Relaxed structures from a DFT study of interstitial O near the interface of amorphous ZrO2 on amorphous Al2O3

They can include metastable forms and reference structures, such as a clean host or a free molecule. Learned potentials proposed many of the starting structures, and made any amorphous part.

A periodic cell (Al52O159Zr40), relaxed in r2SCAN:
251
Lattice="11 0 0 0 11 0 0 0 23.5601" pbc="T T T"
O 0.704 4.515 0.145
Al 3.276 7.114 0.094
Zr 0.01 6.565 0.16
Zr 4.628 2.262 0.445
Zr 1.128 9.449 0.417
O 7.079 7.235 0.544
O 2.318 0.137 0.628
O 9.619 3.147 0.559
O 3.723 5.391 0.552
Zr 8.166 1.812 0.894
O 10.086 8.302 1.047
Zr 8.018 8.918 1.061
Zr 4.461 9.979 1.077
O 1.649 7.519 1.294
O 4.365 7.759 1.432
O 8.596 10.935 1.458
O 7.43 4.961 1.607
O 0.842 1.935 1.676
O 6.305 9.823 1.766
Zr 5.342 5.79 1.901
O 4.351 1.077 2.023
O 5.01 3.666 2.018
O 10.21 5.873 2.118
Zr 0.009 3.812 2.169
O 0.772 9.779 2.43
O 6.973 1.611 2.639
Zr 2.086 0.597 2.791
O 3.335 9.863 2.755
O 1.633 4.322 3.075
Zr 10.621 8.037 3.062
O 8.484 8.912 3.118
Zr 2.945 7.919 3.272
Zr 8.282 5.327 3.413
O 3.922 6.139 3.387
O 6.631 6.682 3.393
Zr 7.429 10.759 3.482
Zr 5.186 2.375 3.611
O 9.489 3.59 3.576
O 1.224 7.047 3.942
O 3.295 1.598 4.139
O 9.083 0.732 4.204
O 6.941 3.913 4.236
O 9.375 6.942 4.406
O 0.979 0.746 4.487
O 6.034 9.541 4.46
Zr 2.66 4.987 4.626
O 4.404 3.907 4.71
Zr 7.445 7.932 4.886
Zr 8.351 2.492 5.035
O 10.88 8.955 4.975
O 6.484 1.426 5.175
O 3.41 8.37 5.182
Zr 10.41 10.83 5.531
O 8.439 9.689 5.631
O 1.802 3.394 5.656
O 7.511 5.97 5.72
Zr 2.343 1.409 5.999
Zr 5.814 4.752 6.003
Zr 10.9 7.142 6.066
O 1.593 5.914 6.179
Zr 4.765 9.442 6.155
O 4.155 0.409 6.291
O 10.036 1.966 6.29
O 10.181 5.168 6.295
O 4.153 5.911 6.457
O 7.707 3.45 6.729
O 6.498 8.305 6.675
O 1.307 10.854 6.787
O 4.851 3.254 7.204
Zr 0.726 4.126 7.223
Zr 5.76 1.419 7.439
Zr 8.484 5.245 7.55
O 1.091 8.088 7.46
O 9.362 7.329 7.649
Zr 7.813 9.697 7.581
O 9.927 10.453 7.58
O 7.789 0.809 7.658
Zr 2.872 6.909 7.69
O 1.56 2.324 7.927
O 5.825 10.36 7.932
O 6.417 5.295 7.991
O 3.754 8.75 7.98
Zr 9.554 1.621 8.265
O 9.999 3.744 8.439
Zr 0.749 9.872 8.464
O 1.526 5.461 8.553
O 3.976 1.01 8.873
Zr 5.089 4.216 9.048
O 6.173 2.418 9.237
O 4.09 6.068 9.428
O 10.998 0.741 9.534
O 8.404 9.301 9.499
Zr 4.314 10.062 9.546
O 8.591 5.593 9.581
Zr 2.253 1.782 9.791
O 3.205 3.653 9.792
O 2.193 10.435 9.837
Zr 9.475 7.455 9.906
O 8.93 2.182 10.139
O 0.064 8.721 10.057
O 5.798 8.505 10.164
O 2.296 7.428 10.296
Zr 2.106 5.348 10.499
O 0.807 3.717 10.644
Zr 9.602 4.066 10.63
O 5.841 10.966 10.685
Zr 5.649 1.901 11.143
O 5.604 4.057 11.089
O 10.664 6.075 11.087
Zr 4.486 7.284 11.083
Zr 7.294 9.626 11.191
Zr 10.18 0.862 11.473
O 3.725 1.596 11.459
O 3.694 9.139 11.461
O 8.467 7.851 11.595
Zr 1.57 8.97 11.577
O 1.294 1.448 11.762
O 8.207 0.365 11.948
O 8.256 4.475 12.158
O 3.255 5.905 12.186
O 6.181 6.577 12.217
O 10.179 2.734 12.294
Al 6.531 4.845 12.301
O 10.932 10.114 12.302
Al 0.887 3.185 12.371
Al 2.742 1.237 12.916
Al 10.78 6.294 12.864
O 6.463 2.121 12.984
O 1.137 7.465 13.018
Al 7.573 7.356 13.12
O 0.696 4.802 13.205
O 6.995 9.105 13.168
O 2.11 10.464 13.367
Al 8.104 1.345 13.543
O 2.235 2.919 13.535
O 9.123 6.335 13.696
Al 2.738 6.572 13.778
O 4.223 0.66 13.863
O 9.802 0.738 13.887
O 6.651 4.65 14.063
O 3.541 8.166 14.088
Al 0.316 10.678 14.053
Al 8.43 4.566 14.154
Al 3.565 9.993 14.388
Al 5.615 1.522 14.454
O 8.65 2.831 14.478
O 4.404 5.851 14.619
O 7.027 0.452 14.732
Al 1.545 4.082 14.845
Al 6.854 9.679 14.841
O 6.782 7.338 14.916
O 0.866 1.202 15.045
Al 10.232 2.134 15.092
Al 4.896 7.524 15.129
O 1.979 5.819 15.243
Al 5.424 4.63 15.311
O 5.155 9.463 15.367
O 10.819 9.65 15.403
O 10.843 3.845 15.488
O 5.242 2.846 15.578
O 8.227 9.192 15.852
O 2.984 10.71 15.925
O 8.454 5.222 15.981
Al 8.216 7.32 16.09
Al 2.188 1.302 16.208
O 2.398 3.157 16.157
O 9.993 7.096 16.395
O 9.685 1.252 16.533
Al 9.349 10.443 16.53
Al 10.276 5.214 16.612
Al 0.073 8.466 16.696
O 4.232 7.29 16.791
Al 2.348 6.269 16.974
O 5.871 4.939 17.062
Al 4.297 10.266 17.098
O 5.302 0.684 17.233
Al 5.529 2.365 17.323
O 1.642 7.928 17.341
O 7.261 2.864 17.545
Al 7.648 4.688 17.513
O 0.768 5.514 17.52
O 7.347 7.159 17.667
O 8.043 0.014 17.791
Al 8.543 1.689 17.774
O 10.358 9.712 17.82
O 2.519 1.503 17.913
Al 2.571 3.346 17.943
Al 5.565 7.532 17.921
O 5.516 9.26 18
O 9.617 4.421 18.134
O 3.212 5.131 18.07
O 3.023 10.059 18.41
O 4.443 3.12 18.567
Al 4.916 4.937 18.642
Al 6.817 10.188 18.677
Al 2.144 8.655 18.88
O 1.19 3.512 19.107
Al 0.218 5.013 19.182
O 7.611 5.144 19.26
O 5.283 6.568 19.336
O 9.14 2.119 19.351
Al 10.702 10.382 19.424
Al 2.662 0.488 19.455
Al 7.959 7.019 19.457
O 6.055 0.494 19.721
O 0.845 0.66 19.709
O 9.67 6.982 19.691
O 7.58 8.94 19.66
Al 8.839 3.924 19.799
O 0.702 9.003 19.849
O 1.103 6.251 20.151
O 3.042 7.895 20.161
Al 1 2.314 20.396
O 5.339 4.425 20.447
O 2.753 2.001 20.454
Al 3.965 3.221 20.604
Al 10.994 7.572 20.601
O 9.507 10.823 20.613
O 10.311 4.269 20.737
Al 8.493 1.404 20.858
O 3.566 10.613 20.857
O 6.923 0.493 20.952
Al 2.669 6.302 21.006
O 7.935 3.133 21.153
Al 5.695 6.091 21.178
O 7.196 7.041 21.156
O 2.949 4.521 21.345
Al 7.176 8.795 21.369
Al 3.884 8.868 21.411
Al 5.127 0.286 21.479
O 5.024 2.258 21.653
O 5.565 9.389 21.675
Al 6.396 3.443 21.874
O 4.291 6.938 21.95
O 0.423 2.403 22.1
O 0.043 8.085 22.309
Al 9.561 10.59 22.36
O 8.683 1.088 22.596
Al 10.324 3.861 22.56
O 6.373 5.07 22.591
O 8.338 9.335 22.596
O 1.923 6.351 22.658
O 9.384 5.51 22.939
Al 2.462 4.537 23.122
O 3.074 8.901 23.081
O 0.105 10.937 23.083
O 4.993 0.352 23.252
O 2.735 2.763 23.448
Al 1.255 1.512 23.504
O 6.603 2.655 23.521
Al 7.724 5.696 23.544

A periodic cell (Al52O159Zr40), relaxed in r2SCAN:
251
Lattice="11 0 0 0 11 0 0 0 23.5601" pbc="T T T"
Al 3.316 7.113 0.069
O 0.732 4.487 0.184
Zr 0.066 6.539 0.204
Zr 4.647 2.207 0.419
Zr 1.158 9.44 0.416
O 3.765 5.384 0.54
O 7.245 7.249 0.55
O 2.38 0.131 0.635
O 9.62 3.12 0.556
Zr 8.149 1.807 0.827
Zr 8.139 8.947 1.04
O 10.208 8.279 1.115
Zr 4.544 9.96 1.068
O 1.75 7.522 1.289
O 4.44 7.755 1.385
O 8.688 10.973 1.394
O 7.446 4.935 1.593
O 0.887 1.917 1.676
O 6.375 9.841 1.776
Zr 5.362 5.75 1.891
O 4.422 1.04 2.008
O 5.017 3.641 1.991
O 10.23 5.837 2.138
Zr 0.035 3.769 2.185
O 0.85 9.768 2.446
O 7.011 1.619 2.604
O 3.413 9.85 2.747
Zr 2.13 0.567 2.784
O 1.649 4.311 3.084
Zr 10.673 8.024 3.111
O 8.52 8.937 3.114
Zr 2.99 7.916 3.238
Zr 8.312 5.322 3.392
O 3.955 6.132 3.367
O 6.665 6.668 3.383
Zr 7.434 10.763 3.463
Zr 5.214 2.376 3.593
O 9.513 3.581 3.594
O 1.282 7.024 3.921
O 3.33 1.585 4.124
O 9.096 0.713 4.218
O 6.959 3.907 4.223
O 9.398 6.944 4.417
O 1.007 0.737 4.484
O 6.067 9.551 4.469
Zr 2.67 5.007 4.626
O 4.42 3.913 4.685
Zr 7.465 7.929 4.877
Zr 8.371 2.485 5.028
O 10.932 8.945 5.003
O 6.502 1.415 5.145
O 3.439 8.363 5.166
Zr 10.434 10.824 5.537
O 1.831 3.401 5.657
O 7.525 5.968 5.724
O 8.49 9.643 5.654
Zr 2.361 1.411 5.986
Zr 5.828 4.748 5.984
Zr 10.886 7.139 6.114
Zr 4.777 9.434 6.15
O 1.587 5.918 6.186
O 4.168 0.406 6.293
O 10.058 1.966 6.293
O 10.182 5.158 6.304
O 4.151 5.896 6.452
O 7.709 3.44 6.723
O 6.508 8.3 6.668
O 1.325 10.86 6.797
O 4.86 3.245 7.183
Zr 0.735 4.118 7.22
Zr 5.773 1.415 7.425
O 1.103 8.088 7.479
O 7.802 0.803 7.638
Zr 8.484 5.228 7.553
Zr 7.823 9.69 7.581
O 9.943 10.456 7.59
Zr 2.877 6.902 7.691
O 9.38 7.314 7.669
O 1.574 2.323 7.922
O 5.837 10.358 7.933
O 6.418 5.292 7.98
O 3.765 8.743 7.976
Zr 9.564 1.616 8.264
O 10.005 3.736 8.447
Zr 0.761 9.874 8.47
O 1.523 5.457 8.558
O 3.995 1.013 8.886
Zr 5.088 4.214 9.026
O 6.187 2.422 9.219
O 4.092 6.064 9.424
O 0.018 0.748 9.536
O 8.408 9.288 9.498
Zr 4.323 10.056 9.541
O 8.589 5.585 9.586
Zr 2.252 1.778 9.788
O 3.207 3.652 9.777
O 2.206 10.435 9.84
Zr 9.48 7.447 9.918
O 8.935 2.17 10.14
O 0.068 8.718 10.064
O 5.799 8.5 10.161
O 2.298 7.42 10.297
Zr 2.116 5.34 10.499
Zr 9.598 4.058 10.636
O 0.817 3.712 10.65
O 5.843 10.961 10.688
Zr 5.634 1.899 11.109
O 5.592 4.054 11.071
O 10.657 6.067 11.1
Zr 4.488 7.278 11.081
Zr 7.295 9.621 11.189
Zr 10.19 0.855 11.474
O 3.713 1.614 11.454
O 3.695 9.13 11.464
O 8.463 7.85 11.603
Zr 1.577 8.959 11.583
O 1.295 1.44 11.773
O 8.221 0.344 11.946
O 8.238 4.463 12.164
O 3.255 5.915 12.199
O 6.175 6.562 12.216
O 10.181 2.734 12.292
Al 6.511 4.827 12.298
O 10.953 10.111 12.303
Al 0.892 3.177 12.376
Al 2.748 1.226 12.915
O 6.479 2.119 12.943
Al 10.776 6.288 12.876
O 1.137 7.463 13.025
Al 7.558 7.351 13.117
O 0.697 4.795 13.211
O 6.967 9.102 13.162
O 2.121 10.469 13.412
Al 8.114 1.341 13.526
O 2.238 2.911 13.547
O 9.108 6.323 13.694
O 4.263 0.636 13.803
Al 2.744 6.587 13.797
O 9.813 0.743 13.868
O 6.602 4.6 14.063
O 3.556 8.181 14.126
Al 0.323 10.679 14.056
Al 8.395 4.556 14.15
Al 5.626 1.531 14.396
Al 3.599 10.013 14.424
O 8.641 2.824 14.47
O 7.023 0.462 14.726
O 4.377 5.84 14.651
Al 1.527 4.101 14.839
Al 6.843 9.687 14.832
O 6.764 7.316 14.896
O 0.861 1.207 15.056
Al 10.226 2.132 15.083
O 1.946 5.842 15.25
Al 4.899 7.515 15.167
Al 5.378 4.587 15.321
O 5.174 9.485 15.428
O 10.808 9.643 15.384
O 10.829 3.842 15.488
O 5.213 2.767 15.606
O 8.213 9.176 15.823
O 3.091 10.837 15.945
O 8.416 5.208 15.964
Al 8.184 7.307 16.071
Al 2.179 1.36 16.206
O 2.388 3.206 16.163
O 9.955 7.084 16.379
O 9.667 1.235 16.505
Al 9.3 10.435 16.524
Al 10.235 5.2 16.606
Al 0.031 8.457 16.669
O 4.254 7.317 16.823
Al 2.281 6.272 16.987
O 5.822 4.889 17.063
Al 4.285 10.317 17.207
O 1.602 7.937 17.326
Al 5.508 2.375 17.38
O 7.241 2.866 17.542
Al 7.611 4.693 17.508
O 0.706 5.536 17.534
O 5.343 0.68 17.617
O 7.311 7.129 17.641
Al 8.528 1.69 17.737
O 7.998 0.021 17.76
O 10.314 9.694 17.795
O 2.455 1.549 17.915
Al 2.5 3.39 17.962
Al 5.559 7.593 17.971
O 9.559 4.404 18.116
O 3.161 5.163 18.087
O 5.45 9.307 18.154
O 2.904 10.091 18.398
O 4.389 3.148 18.592
Al 4.87 4.963 18.641
Al 6.744 10.35 18.767
Al 2.06 8.671 18.869
O 1.102 3.553 19.095
Al 0.114 5.058 19.202
O 9.112 2.065 19.323
O 7.58 5.14 19.256
O 5.253 6.576 19.343
Al 2.565 0.536 19.442
Al 7.971 6.998 19.422
Al 10.62 10.388 19.391
O 7.576 8.915 19.56
O 0.75 0.678 19.715
O 9.688 6.897 19.69
Al 8.767 3.843 19.776
O 0.618 9.009 19.85
O 1.062 6.227 20.199
O 2.957 7.906 20.15
O 6.616 0.441 20.258
O 2.656 2.044 20.435
Al 0.895 2.358 20.385
O 5.283 4.44 20.469
O 9.382 10.79 20.548
Al 3.911 3.215 20.586
Al 10.974 7.565 20.639
Al 8.191 1.28 20.695
O 10.226 4.191 20.743
O 3.531 10.699 20.796
O 7.726 3.032 20.985
Al 2.647 6.291 21.014
O 7.188 7.044 21.12
Al 5.679 6.098 21.167
Al 7.01 8.768 21.194
O 2.918 4.511 21.348
Al 5.144 0.29 21.397
Al 3.767 8.93 21.352
O 5.438 9.388 21.459
O 4.987 2.225 21.605
Al 6.319 3.477 21.834
O 4.266 6.928 21.923
O 0.442 2.425 22.125
O 0.151 8.06 22.349
Al 9.687 10.801 22.273
O 8.588 1.131 22.462
Al 10.345 3.847 22.576
O 6.413 5.1 22.569
O 8.993 9.169 22.636
O 7.58 9.669 22.609
O 1.941 6.318 22.686
O 9.44 5.5 22.942
O 0.216 0.001 23.034
Al 2.484 4.528 23.131
O 3.076 8.909 23.051
O 5.091 0.302 23.191
O 2.77 2.756 23.445
Al 1.316 1.518 23.497
O 6.571 2.686 23.474
Al 7.774 5.688 23.54

A periodic cell (Al52O159Zr40, charge +1, net moment 1 μB), relaxed in r2SCAN:
251
Lattice="11 0 0 0 11 0 0 0 23.5601" pbc="T T T"
Al 1.389 1.784 0.007
Al 7.705 5.711 0.002
O 0.699 4.584 0.102
Zr 10.953 6.646 0.094
Al 3.243 7.24 0.085
Zr 4.67 2.3 0.443
O 9.613 3.099 0.519
O 2.258 0.331 0.621
O 3.671 5.525 0.56
O 7.076 7.263 0.574
Zr 1.162 9.619 0.573
Zr 8.171 1.78 1.007
O 10.107 8.366 0.981
Zr 8.007 8.984 1.052
Zr 4.487 10.035 1.071
O 1.626 7.63 1.25
O 4.363 7.844 1.433
O 7.421 4.994 1.631
O 8.672 10.967 1.587
O 0.872 2.083 1.71
O 6.334 9.914 1.754
Zr 5.317 5.859 1.893
O 4.413 1.121 2.026
O 5.004 3.721 2.006
O 10.239 5.968 2.054
Zr 10.983 3.936 2.17
O 0.663 9.915 2.507
O 3.205 9.923 2.631
O 7.024 1.675 2.695
Zr 2.073 0.719 2.838
O 1.584 4.398 3.112
Zr 10.597 8.071 3.053
O 8.47 8.9 3.103
Zr 2.937 7.97 3.265
O 3.897 6.184 3.372
O 6.581 6.709 3.411
Zr 8.218 5.348 3.452
Zr 5.207 2.436 3.621
O 9.474 3.65 3.564
Zr 7.47 10.777 3.557
O 1.217 7.112 3.915
O 9.12 0.785 4.226
O 3.324 1.644 4.154
O 6.917 3.929 4.261
O 9.366 6.947 4.389
O 6.022 9.543 4.444
O 0.997 0.827 4.529
O 4.399 3.958 4.703
Zr 2.657 5.04 4.652
Zr 7.429 7.95 4.886
O 10.84 8.969 4.99
Zr 8.367 2.525 5.059
O 3.399 8.468 5.132
O 6.512 1.431 5.179
Zr 10.436 10.858 5.537
O 8.399 9.758 5.589
O 1.83 3.428 5.671
O 7.501 5.983 5.71
Zr 2.372 1.445 6.05
Zr 5.785 4.797 6.022
Zr 10.867 7.163 6.082
O 1.566 5.948 6.187
Zr 4.767 9.461 6.164
O 4.179 0.428 6.282
O 10.05 2.01 6.31
O 10.159 5.179 6.301
O 4.122 5.959 6.444
O 7.701 3.463 6.748
O 6.506 8.322 6.674
O 1.325 10.874 6.795
O 4.846 3.267 7.199
Zr 0.709 4.136 7.218
Zr 5.774 1.433 7.439
O 1.08 8.105 7.467
Zr 8.471 5.252 7.562
O 9.346 7.351 7.637
Zr 7.822 9.714 7.58
O 9.93 10.461 7.565
O 7.799 0.822 7.663
Zr 2.838 6.923 7.734
O 1.563 2.341 7.927
O 5.836 10.374 7.932
O 6.399 5.316 7.994
O 3.752 8.761 7.971
Zr 9.559 1.636 8.277
O 9.991 3.756 8.454
Zr 0.751 9.888 8.473
O 1.512 5.451 8.563
O 3.969 1.013 8.857
Zr 5.084 4.212 9.058
O 6.178 2.421 9.236
O 4.093 6.06 9.428
O 0.009 0.746 9.529
O 8.406 9.304 9.496
Zr 4.317 10.064 9.547
O 8.592 5.605 9.586
Zr 2.255 1.787 9.796
O 3.205 3.658 9.793
O 2.2 10.435 9.843
Zr 9.476 7.462 9.916
O 0.068 8.72 10.052
O 8.937 2.179 10.151
O 5.803 8.505 10.152
O 2.298 7.422 10.252
Zr 2.105 5.346 10.513
O 0.819 3.703 10.644
Zr 9.61 4.066 10.639
O 5.846 10.964 10.676
Zr 5.66 1.894 11.141
O 5.593 4.046 11.095
O 10.669 6.07 11.095
Zr 4.506 7.274 11.075
Zr 7.293 9.619 11.194
O 3.731 1.599 11.445
Zr 10.192 0.856 11.479
O 3.697 9.119 11.457
O 8.477 7.857 11.605
Zr 1.58 8.954 11.572
O 1.308 1.434 11.767
O 8.22 0.341 11.948
O 8.248 4.456 12.16
O 3.267 5.926 12.19
O 6.191 6.562 12.21
O 10.193 2.735 12.294
Al 6.524 4.83 12.304
O 10.967 10.106 12.285
Al 0.905 3.168 12.373
Al 2.767 1.21 12.909
Al 10.795 6.282 12.875
O 6.494 2.104 12.971
O 1.157 7.458 13.019
Al 7.574 7.343 13.12
O 0.731 4.792 13.192
O 6.969 9.09 13.166
O 2.137 10.455 13.394
Al 8.126 1.321 13.539
O 2.249 2.888 13.547
O 9.125 6.307 13.692
O 4.284 0.612 13.797
O 9.84 0.73 13.848
Al 2.761 6.578 13.795
Al 0.349 10.662 14.042
Al 8.419 4.532 14.138
O 6.63 4.601 14.064
O 3.58 8.166 14.134
Al 5.641 1.498 14.421
Al 3.607 9.994 14.416
O 8.657 2.802 14.475
O 7.049 0.433 14.739
O 4.397 5.825 14.653
Al 1.556 4.069 14.836
Al 6.866 9.657 14.844
O 6.786 7.296 14.9
O 0.879 1.172 15.078
Al 10.247 2.103 15.075
O 1.97 5.811 15.241
Al 4.923 7.494 15.174
Al 5.404 4.573 15.315
O 10.829 9.591 15.34
O 5.195 9.466 15.449
O 10.852 3.809 15.457
O 5.228 2.768 15.591
O 8.243 9.128 15.819
O 3.101 10.799 15.936
O 8.444 5.173 15.969
Al 8.217 7.256 16.073
Al 2.209 1.323 16.223
O 2.404 3.175 16.175
O 10.001 7.036 16.362
O 9.658 1.177 16.473
Al 9.345 10.376 16.49
Al 10.259 5.146 16.591
Al 0.085 8.408 16.625
O 4.302 7.296 16.837
Al 2.302 6.212 16.978
O 5.862 4.832 17.068
Al 4.364 10.282 17.159
O 1.645 7.878 17.309
Al 5.516 2.368 17.363
O 5.34 0.686 17.514
Al 7.654 4.599 17.497
O 0.743 5.437 17.512
O 7.268 2.792 17.555
O 7.339 7.083 17.65
Al 8.535 1.6 17.721
O 10.395 9.67 17.746
O 8.057 10.918 17.796
O 2.51 1.528 17.937
Al 2.54 3.365 17.971
Al 5.601 7.568 17.978
O 9.597 4.277 18.089
O 3.205 5.138 18.088
O 5.529 9.287 18.167
O 2.981 10.067 18.363
O 4.42 3.127 18.619
Al 4.918 4.933 18.646
Al 2.166 8.64 18.824
Al 6.874 10.191 18.842
O 1.167 3.49 19.153
Al 0.14 4.971 19.171
O 9.201 1.949 19.301
O 7.609 5.016 19.25
Al 10.748 10.371 19.317
Al 2.723 0.501 19.443
O 5.311 6.548 19.361
Al 7.96 6.873 19.422
O 9.706 6.738 19.47
O 0.884 0.609 19.746
O 7.616 8.772 19.669
Al 8.821 3.74 19.763
O 0.684 8.942 19.762
O 1.125 6.191 20.103
O 3.049 7.939 20.152
O 6.749 0.349 20.256
Al 1.002 2.27 20.425
Al 10.958 7.464 20.371
O 2.753 1.989 20.52
O 5.354 4.412 20.476
O 9.504 10.6 20.539
Al 8.356 1.1 20.632
Al 3.974 3.214 20.623
O 10.241 4.195 20.741
O 3.804 10.643 20.703
Al 2.675 6.347 20.976
O 7.882 2.885 21.066
Al 5.673 6.058 21.204
O 7.243 6.898 21.169
O 2.977 4.577 21.358
Al 7.162 8.639 21.367
Al 3.938 8.917 21.39
Al 5.312 0.284 21.464
O 5.103 2.222 21.611
Al 6.432 3.432 21.835
O 5.637 9.373 21.754
O 4.299 6.984 21.945
O 10.661 8.045 22.017
Al 9.897 9.712 22.033
O 0.445 2.387 22.147
O 8.558 0.911 22.5
Al 10.315 3.862 22.56
O 6.362 5.038 22.622
O 1.873 6.498 22.606
O 8.302 9.232 22.562
O 7.309 0.564 22.912
O 9.363 5.503 22.951
O 10.996 10.645 22.962
Al 2.467 4.665 23.112
O 3.096 9.015 23.054
O 4.874 0.385 23.208
O 6.637 2.711 23.546
O 2.807 2.921 23.464
